r2SCAN+rVV10 predicts that a rutile TiO2/SnO2 (100) superlattice (alternating blocks of 5 and 1 cation layers, unstressed cell, P2/m, crystallographic axes of ideal rutile) (remark: not checked against measurements; the rutile cell can't hold a distortion that may lower it; functionals disagree on whether it's polar; undoped rutile TiO2 comes out much too soft) has a P_ionic from formal oxidation states of 0.0 μC cm⁻². HSE06 ΔSCF on r2SCAN geometries predicts that an O atom (neighbours Zn at 1.87 Å (which has 4 O), Zn at 1.97 Å (4 O), In at 2.03 Å (5 O); 3.18 Å from the defect) at an O vacancy (charge +2; the missing O was bonded to 2 In and 2 Zn; nearest metals In at 2.0 Å, In at 2.2 Å, Zn at 2.7 Å, Zn at 3.2 Å and Zn at 3.7 Å) in amorphous In-Ga-Zn oxide (In:Ga:Zn = 1:3:2) (remark: not checked against measurements; a learned potential made the glass; without the cell's charged background, about 0.2 eV higher per unit of positive charge) has an O 1s core-level binding energy shift relative to the O average in the defect-free film of -0.68 eV. transition-state theory on HSE06-D3(BJ)//r2SCAN+rVV10 gives the reaction O-H* + SiMe3(NMe2) → O-SiMe3* + HNMe2 (SiMe3(NMe2) = (dimethylamino)trimethylsilane) on ZnO(0001) (wurtzite, hydroxylated, bridging OH 5.6/nm²) (1.08 nm² supercell, gas pressure 10 Pa) (remark: r2SCAN+rVV10 missed its lab check on sticking probabilities; a lower path may exist; includes a rearrangement of the surface; the polar slab has an unscreened field; with estimated vibrations) a log10 of the site-normalised net rate (s⁻¹) at 150 °C, parallel reactions not considered of -3.3, a log10 of the site-normalised net rate (s⁻¹) at 250 °C, parallel reactions not considered of -3.3, a log10 of the site-normalised net rate (s⁻¹) at 350 °C, parallel reactions not considered of -3.3 and a log10 of the site-normalised net rate (s⁻¹) at 450 °C, parallel reactions not considered of -3.3. RPBE//PBE0-D3(BJ) predicts that the gas-phase reaction CH3CH2I → C2H4 + HI (remark: the same calculation in ωB97M-V missed its lab check on main-group barriers) has a ΔH‡_298 (single step) of 185.6 kJ mol⁻¹. RPBE//rev-vdW-DF2 gives the reaction CH3CH2CH2CH* → CH3CH2CH2C* + H* on Al-terminated Al3Ti(110) a reaction barrier measured from the adsorbed reactant of 0.62 eV. r2SCAN+rVV10 predicts that the reaction GeCl4 → GeCl3* + Cl* on clean p(2×2)-reconstructed Si(100) surface with asymmetric dimers (cell footprint 1.18 nm²) has a d_TS(Ge–Si) of the bond formed in the reaction of 3.54 Å, a d_TS(Cl–Si) of the bond formed in the reaction of 2.45 Å, a Ge–Cl separation at the saddle point for the bond that breaks of 2.23 Å, a lower limit on the imaginary-mode wavenumber at the TS of 76 1/cm and a ZPE(TS) − ZPE(separated reactants) of 0.00 eV. r2SCAN ΔSCF on r2SCAN+rVV10 geometries gives a surface N atom (bonded to 2 H and Si, and to Ga of the adsorbate; donating an H bond to N; level with the adsorbate-free surface's top heavy atom) beside the adsorbed product of the step N-GaEt2* + NH3 → N-GaEt(NH2)* + C2H6 (earlier: GaEt3 binds at N-H and loses Et as C2H6) on β-Si3N4(0001) surface with 6.0 NH2 and 6.0 NH groups per nm² (at a coverage of 0.67/nm²) (remark: its lab check passed, but had no case like this; the product may have lower forms) a N 1s binding energy (referenced to the vacuum level of the adsorbate-free surface, calibrated to one measured line) of 403.01 eV, a ΔBE(N 1s) vs. the substrate peak of 2.59 eV, an initial-state contribution to the N 1s core-level shift relative to the substrate peak of 1.91 eV and a final-state term of ΔE_B(N 1s) relative to the substrate peak of 0.68 eV. B2GP-PLYP-D3(BJ)//ωB97X-D3(BJ) predicts that the gas-phase dissociative ionization e⁻ + Ti(C5Me5) → Ti + C5Me5⁺ + 2 e⁻ (remark: not checked against measurements; a ground state's spin is unsure) has a thermochemical reaction threshold ΔE(0 K) of 10.03 eV. transition-state theory on optB88-vdW//r2SCAN+rVV10 (no better than guessing on published processes) predicts that the initial uptake of MoCl5 after the inhibitor acetylacetone (enol) (100 Pa; a layer with a one-molecule gap in each cell wherever it stays) on clean Cu(111) vs. amorphous SiO2 with 4.1 OH/nm² (p_precursor = 10 Pa) (remark: r2SCAN+rVV10 missed its lab check on sticking probabilities; first steps on ideal surfaces, not a film's selectivity; one patch of a glass that a learned potential made; the slab has a lower form; this approach missed its lab check on selectivity; uptake on Cu(111) may be too high; uptake on SiO2 may be too low) has a log10 of the Cu(111)/SiO2 uptake rate ratio at 250 °C of 0.0, a log10 of the Cu(111)/SiO2 uptake rate ratio at 400 °C of 0.4 and a log10 of the Cu(111)/SiO2 uptake rate ratio at 550 °C of 0.3. CCSD(T)//ωB97X-D3(BJ) gives the gas-phase ion-pair formation e⁻ + GaH2Et → GaHEt⁺ + H⁻ + e⁻ (remark: not checked against measurements) a thermochemical reaction threshold ΔE(0 K) of 9.06 eV. r²SCAN predicts that a Zn atom (bonded to 4 O; 3.80 Å from the defect) at an O vacancy (charge 0; the missing O was bonded to 3 Ga; nearest metals Ga at 1.4 Å, Ga at 1.6 Å, Ga at 2.3 Å, Zn at 3.2 Å and Ga at 3.3 Å) in amorphous gallium-zinc oxide (2:1 Ga:Zn) (remark: such values missed their lab check; a learned potential made the glass) has a ⁶⁷Zn quadrupole coupling constant (C_Q) of 31.4 MHz and an asymmetry parameter η of the electric field gradient tensor of 0.28. ωB97M-V/C-PCM//B3LYP-D4 gives the aqueous oxidation of the Si-Si bond of SiH(GeH3)2-SiH3 (a cluster model of SiGe) by HO2⁻ (reactants plus 3 explicit H2O, etchant conc. 1 M, multistep oxidative route) (remark: this method missed its lab check) an activation free energy at 25 °C (largest rise from the reactants or any earlier minimum) of 51.2 kJ mol⁻¹ and a log10 k (Eyring, per bond, k in s⁻¹, 25 °C, 1 M etchant) of 3.8. rev-vdW-DF2 predicts that one silver atom incorporated on the cobalt sublattice of CoAl at 2.1 Å below the Al/Co-terminated (110) face (remark: this method missed its lab check on pure metals; run without spin, though it may be magnetic) has a substitution energy ΔE_sub (Ag source: solid Ag, Co sink: bulk ferromagnetic Co) of 1.37 eV and an impurity segregation energy, E(this site) − E(same site type 4.1 Å deep) of -0.58 eV. r2SCAN-D4//PBE0-D3(BJ) predicts that the gas-phase reaction HfCp2Cl2 + H2O → HfCpCl2(OH) + CpH (remark: not checked against measurements; the barrier from the reactants' complex may be much higher) has an enthalpy of activation, ΔH‡, at T = 298 K for a single step, with separated reactants as the zero of enthalpy of 58.8 kJ mol⁻¹. r2SCAN+rVV10//rev-vdW-DF2 predicts that the elementary step Ta(CH3)Cl(ad) → TaCl(ad) + CH3(ad) on ε-TaN(10-11) terminated by N atoms (remark: the same calculation in rev-vdW-DF2 missed its lab check) has a reaction barrier measured from the adsorbed reactant of 0.59 eV. DLPNO-CCSD(T)/CBS//B3LYP-D4 plus ωB97M-V/SMD solvation with no outer waters gives the aqueous equilibrium [Ge(OH)4] + C2H5NO2 ⇌ [Ge(C2H4NO2)(OH)3] + H2O (ligand, in any protonation state: acetohydroxamate) (remark: not checked against measurements, and ωB97M-V/SMD's mean absolute error on binding constants is 8.1 log units) a log_10 K (25 °C) of 1.6. r²SCAN gives an O atom (bonded to 2 In and 1 Ga; 3.51 Å from the defect) at an O vacancy (charge +2; the missing O was bonded to 3 In and 1 Zn; nearest metals In at 2.2 Å, Zn at 2.3 Å, In at 2.4 Å, In at 2.6 Å and Ga at 3.1 Å) in InGaZnO4 in the amorphous phase (remark: such values missed their lab check; a learned potential made the glass) a C_Q (e²qQ/h) of ¹⁷O of 3.97 MHz and an asymmetry parameter η of the electric field gradient tensor of 0.78. optB88-vdW//rev-vdW-DF2 predicts that PH adsorbed on the Ni/Si-terminated NiSi(111) surface (remark: the same calculation in rev-vdW-DF2 missed its lab check) has a reaction energy of formation from gaseous PH3 and gaseous H2 of -0.86 eV. r²SCAN predicts that cobalt at an interstitial site (Co_i) in W2C (P-31m, no. 162) (remark: not checked against measurements) has an impurity formation energy of Co with μ_Co = E_bulk(Co) of 2.71 eV. HSE06 gives a complex of silicon-site magnesium and oxygen-site nitrogen (Mg_Si–N_O) in α-quartz SiO2 (charge +2, spin 1/2, about C1 symmetry, nucleus: Si with 4 O at 1.60 to 1.69 Å, 2.65 Å from the atom with the most spin) (remark: the isotropic part lacks core polarization) a ²⁹Si isotropic hf coupling (A_xx + A_yy + A_zz)/3 of -80.1 MHz and an axial spin-dipolar term b of the ²⁹Si A-tensor (A∥ = a_iso + 2b) of -6.16 MHz. r²SCAN predicts that Mg and Ta co-doped wurtzite AlN (33.3% and 16.7% of cation sites, respectively) (fully relaxed Al24Mg16Ta8N48 supercell, one special quasi-random structure) (remark: the same calculation in r2SCAN+rVV10 missed its lab check) has an optical dielectric constant normal to the c-axis of 4.92 and an electronic contribution-only relative permittivity ε_∞,33, 3 ∥ c of 5.34. optB88-vdW//rev-vdW-DF2 gives the (110) surface of Mo (Im-3m) (remark: not checked against measurements) a specific surface energy of 2.89 J/m2. Experimentally, Mo (Im-3m) has a mean surface energy of 1.96 J/m² (at melting point). transition-state theory on r2SCAN+rVV10 (no better than guessing on published processes) predicts that the initial uptake of MoO2Cl2 after the inhibitor pyridine (100 Pa; a full layer wherever it stays) on clean Mo(110) vs. amorphous HfO2 with 6.7 OH/nm² (p_precursor = 10 Pa) (remark: this method missed its lab check on sticking probabilities; first steps on ideal surfaces, not a film's selectivity; one patch of a glass that a learned potential made; this approach missed its lab check on selectivity; uptake on Mo(110) is rough) has a log10 of the Mo(110)/HfO2 uptake rate ratio at 250 °C of 0.0, a log10 of the Mo(110)/HfO2 uptake rate ratio at 400 °C of -0.1 and a log10 of the Mo(110)/HfO2 uptake rate ratio at 550 °C of -0.4. r2SCAN+rVV10 predicts that a top Hf atom (originally bonded to 4 O and 3 Cl) carrying 2 PEt3 on Cl-terminated (-111) surface of monoclinic HfO2 with 9.2 Cl atoms per nm² (simulation cell with a 1.31 nm² cross-section parallel to the surface) (remark: crowded by its periodic images; includes the strain of a crowded layer) has an atoms-in-molecules (AIM) Bader charge of Hf of 2.36 e, a total Bader charge on the ligands of 0.37 e, an outward displacement Δz of the hafnium atom of 3.93 Å, a shortest surface bond of the Hf atom of 2.55 Å and a number of surface bonds retained by the Hf atom of 3. PBEsol on HSE06 geometries predicts that iron at an interstitial site (Fe_i) in alpha-Al2O3 (charge +1, spin 3/2, about Ci symmetry, nucleus: Al with 6 O at 1.83 to 2.03 Å, 2.82 Å from the atom with the most spin, mean of 2 alike) (remark: the isotropic part lacks core polarization) has an a_iso(²⁷Al) of 0.83 MHz and a ²⁷Al anisotropic hyperfine constant b (A∥ = a + 2b) of 0.81 MHz. r2SCAN-D4//ωB97X-D3(BJ) predicts that the GeH + Cl channel of gas-phase GeHCl dissociation (remark: not checked against measurements) has a BDE(0 K) of 4.07 eV. rev-vdW-DF2 gives an ordered monolayer of the amine C10H6F17N (R-NH2 → RNH2*, R = 1H,1H,2H,2H-perfluorodecyl) on anatase-type TiO2 with a clean exposed (101) plane (2.07 × 10¹⁴ molecules/cm², 2 per cell) (remark: this kind of calculation missed its lab check) a ML thickness (top atom of uncoated substrate to top atom of film, leaving out H) of 8.8 Å. LDA gives Mg and Si co-doped wurtzite GaN (16.7% and 16.7% of cation sites, respectively) ((0001) film, 0% epitaxial strain, one Ga32Mg8Si8N48 SQS supercell, single-domain state) (remark: the same calculation in r2SCAN+rVV10 missed its lab check) a piezoelectric modulus d33,f of a laterally clamped film along the surface normal of 2.69 pm/V. RPBE ΔSCF on r2SCAN+rVV10 geometries gives an F atom (in F4Mo; bonded to Mo, and to Si of the surface) of reacted MoF6 (split into F4Mo (on Co and Si) and 2 × F (on Si)) on clean CoSi2(111) surface with Si–Co–Si trilayer termination (at a coverage of 0.91/nm²) (remark: not checked against measurements; other products may be lower) a F 1s core-electron binding energy shift (ΔCEBE) relative to F bound to Mo in an isolated MoF6 molecule once the adsorbate-free substrate's work function is added of -2.32 eV. optB88-vdW//rev-vdW-DF2 gives the elementary step MoNBr* → MoN* + Br* on β-Mo2N(001) (Mo/N termination) (remark: the same calculation in rev-vdW-DF2 missed its lab check; the saddle has no imaginary mode on a rigid slab) a reaction barrier measured from the adsorbed reactant of 0.65 eV. r2SCAN+rVV10 gives the reaction Si-N + H2O → Si-OH + H-N of one molecule with one Si-N bond in hydrogenated amorphous silicon carbonitride (SiCN:H) with 21% H (modelled as Si46N32C26H28) (at one 1.79 Å bond picked as typical, with the attacked Si bonded to 3 N and 1 C, and the leaving N to 3 Si at angles of 116° and 120° to the bond, in the product) (remark: the glass is a bond-switching model; the attacked bond doesn't fully break) a Si–N distance (attacked atom to leaving atom) of 2.06 Å, an interatomic distance from the attacked Si center to the O of the reacting molecule of 1.72 Å, an O(molecule)–H(transferred) distance of 3.27 Å and a r(leaving N···transferred H) of 1.06 Å. r2SCAN+rVV10//rev-vdW-DF2 gives the reaction Ti(N(CH3)2)* → Ti* + N(CH3)2* on Si-terminated TiSi(210) (axes b < c < a) (remark: the same calculation in rev-vdW-DF2 missed its lab check) a reaction barrier measured from the adsorbed reactant of 1.20 eV.